DFT results

Task: estimate the DFT-r2SCAN result for tetragonal intermetallic PrGa2Al2 (I4/mmm, No. 139).
Answer: compression modulus 81 GPa